Q: What does PBE give for Ba3O9SnTi2 (space group Amm2) (+2.4% uniaxial strain along [001]) (remark: doubtful)?
A: The hole mass (harmonic mean over directions) is 1.491 m_e.